Simulation summary

According to a collision-limit estimate on ωB97M-V//PBE0-D3(BJ), the gas-phase reaction SiMe3Et → SiMe3 + Et (remark: not checked against measurements) has a common logarithm of an upper bound on the high-pressure-limit rate constant in s⁻¹ at 200 °C of -21.8, a common logarithm of an upper bound on the high-pressure-limit rate constant in s⁻¹ at 300 °C of -14.5 and a common logarithm of an upper bound on the high-pressure-limit rate constant in s⁻¹ at 400 °C of -9.5.
According to scalar-relativistic r2SCAN, a pair of neutral Sr and Cs atoms in vacuum (lowest electronic state found, spin-unrestricted) has a ⟨S²⟩ value at R = 0.35 Å of 3.76, a ⟨S²⟩ value at R = 0.4 Å of 0.76, a ⟨S²⟩ value at R = 0.45 Å of 0.76, a ⟨S²⟩ value at R = 0.5 Å of 3.76, a ⟨S²⟩ value at R = 0.6 Å of 0.94 and a ⟨S²⟩ value at R = 0.7 Å of 0.76.
According to HSE06 on r2SCAN+rVV10 geometries, a freestanding (101)-oriented Hf0.5Zr0.5O2 thin film 8 cation layers thick, cut from the ferroelectric orthorhombic Pca2_1 phase (polar axis c, Hf and Zr in alternate planes, with 1 × (F⁻ added on the positive face and O replaced by F on the negative face) per 37 Å² cell) (remark: not checked against measurements; the k-mesh can miss a band edge) has an electron affinity (EA) based on the bulk conduction band edge, on the face with positive polarisation charge of 2.13 eV and a bulk-based EA of the negatively polarized surface of 2.61 eV.
According to PBE0-D3(BJ), the gas-phase reaction SiH3(OEt) → SiH3 + OEt (remark: not checked against measurements) has a ΔH_diss(298 K) of the bond of 429.6 kJ mol⁻¹ and an entropy of reaction, ΔS_rxn (T = 298 K, P = 1 bar) of 172 J/(mol K).
At the r2SCAN on r2SCAN+rVV10 geometries level, a surface O atom (bonded to H and Al; accepting an H bond from N; level with the surface's top heavy atom; one of 6 alike) of AlN(10-10) with one OH on each surface Al atom and one H on each surface N atom (remark: the surface is metastable, as it has a lower form) shows a ground-state partial charge on O from Bader analysis of -1.46 e and a final-state partial charge on O from Bader analysis, including the charge of the core hole of -0.90 e.
According to DFT-LDA, polar orthorhombic (Pca21) HfO2 with Cd on 9.38% of the cation sites and compensating vacancies on 4.69% of the O sites (stress-free, one quasi-random Hf29Cd3O61 cell) (remark: not checked against measurements) has a direction-averaged optical permittivity of 5.09.
At the harmonic transition-state theory on RPBE//rev-vdW-DF2 level, CHCC* decomposition to CH* + C2* on an Ni-terminated δ-Ni2Si(100) slab with axes labelled so that b < a < c shows a log10(kf/s⁻¹) at 200 °C of -2.8, a log10(kf/s⁻¹) at 300 °C of 0.0, a log10(kf/s⁻¹) at 400 °C of 1.9 and a base-10 logarithm of the per-site reverse rate constant in s⁻¹ at 300 °C and unit coverages of 4.1.
According to LAK, orthorhombic tungsten aluminium boride (space group Cmcm) (r2SCAN structure, axes c < a < b) has a ballistic conductance per unit area across the (111) plane of 0.370 ×10¹⁵ S/m².
At the transition-state theory on rev-vdW-DF2//r2SCAN+rVV10 level, the reaction MoO2Cl2 → MoO2Cl* + Cl* at a full inhibitor layer of butyltrihydroxysilane (bound by Si(nBu)(OH)3 → SiC4H11O3* + ½ H2; 5.6 per nm²) on clean TiN (100) facet (1.78 nm² cell, gas at 10 Pa) (remark: not checked against measurements; from a constrained structure, not a true saddle; its electronic state is in doubt; the final products' energy is unknown; with estimated vibrations) shows a log10 of the net rate per site in s⁻¹ at 250 °C, ignoring competing reactions of -55.4, a log10 of the net rate per site in s⁻¹ at 400 °C, ignoring competing reactions of -43.5 and a log10 of the net rate per site in s⁻¹ at 550 °C, ignoring competing reactions of -35.9.
At the transition-state theory on optB88-vdW//r2SCAN+rVV10 (no better than guessing on published processes) level, the initial uptake of tricarbonyl(trimethylenemethane)ruthenium after the inhibitor thiophene (100 Pa; a layer with a one-molecule gap in each cell wherever it stays) on bare Ru(0001) versus methylated amorphous SiO2 (SiOCH model) with 2.8 Si-CH3 per nm² and 1.4 OH per nm² (precursor at 10 Pa) (remark: r2SCAN+rVV10 missed its lab check on sticking probabilities; first steps on ideal surfaces, not a film's selectivity; one patch of a glass that a learned potential made; the limits are for a further step that takes 1 s or no time; the slab may have a lower form; this approach missed its lab check on selectivity; uptake on Ru(0001) is rough; uptake on SiOCH may be too low) shows a lower estimate of log10 of the relative uptake rate, Ru(0001) vs. SiOCH, at T = 250 °C of 5.9, a lower estimate of log10 of the relative uptake rate, Ru(0001) vs. SiOCH, at T = 350 °C of 4.9, an upper estimate of log10 of the uptake rate on Ru(0001) relative to SiOCH at 250 °C of 7.5 and an upper estimate of log10 of the uptake rate on Ru(0001) relative to SiOCH at 350 °C of 8.4.
At the r2SCAN meta-GGA level, a Ga vacancy with added 3 H near the interface of amorphous Al2O3 on amorphous InGaZnO4 (0.4 Å into the amorphous InGaZnO4 from interface 1) (remark: one site in one model; the defect moves or rebonds away from this site; includes a wider rearrangement of the stack; not checked against measurements) shows a binding energy against dissociation into 3 free H atoms (positive = bound), with charge +3 conserved of 13.13 eV.
At the r2SCAN on HSE06 geometries level, a vacancy on the indium sublattice in bixbyite diindium trioxide (charge +1, spin 1, on the In site with 6 O at a mean 2.19 Å, about C1 symmetry, nucleus: In with 6 O at 2.11 to 2.23 Å, 2.18 Å from the atom with the most spin) (remark: a lower, rearranged state exists; the state is in doubt; the isotropic part lacks core polarization) shows an isotropic hyperfine coupling constant a_iso for ¹¹⁵In of -47.3 MHz and a ¹¹⁵In dipolar hyperfine coupling T (A∥ = A_iso + 2T) of -1.07 MHz.
According to optB88-vdW//r2SCAN+rVV10, the reaction ethanedithiol → C2H5S2* + H* (by S-H scission, opening one of the surface's Si-O bonds; ethanedithiol = 1,2-ethanedithiol) on a-SiO2 (4.1 OH/nm²) (1.45 nm² cell) (remark: not checked against measurements; one patch of a glass that a learned potential made; the slab has a lower form) has a reaction energy with the products still adsorbed, referenced to the separated reactants of -0.54 eV.
At the r2SCAN+rVV10 level, the reaction Mo(cht)(CO)3 → C10H7MoO3* + H* (by C-H scission; Mo(cht)(CO)3 = tricarbonyl(cycloheptatriene)molybdenum) on W(110) (clean surface) (1.13 nm² cell) shows a C–H separation at the saddle point for the bond that breaks of 1.54 Å, a lower bound on the magnitude of the imaginary vibrational frequency at the transition state of 1040 cm-1 and a ZPE(TS) − ZPE(separated reactants) of -0.34 eV.
According to PBE0-D3(BJ)//ωB97X-D3(BJ), the dipolar dissociation (DD) channel e⁻ + VOBr → O⁻ + [VBr]⁺ + e⁻ (gas phase) (remark: not checked against measurements) has an Eth (thermochemical, 0 K) of 12.28 eV.
At the transition-state theory on HSE06-D3(BJ)//r2SCAN+rVV10 level, the reaction SiH2Cl2(g) → SiH2Cl* + Cl* (dissociative adsorption) at the two atoms of one dimer (bare Si and bare Si) on otherwise H-covered Si(001)-2×1, with one As atom just under the site (2.36 nm² cell) (remark: r2SCAN+rVV10 missed its lab check on barriers; a barrierless path may exist) shows a common logarithm of the rate constant in s⁻¹ for the adsorbed reactant to cross the barrier at 800 °C of 10.4 and a common logarithm of the rate constant in s⁻¹ for the adsorbed reactant to cross the barrier at 1000 °C of 10.6.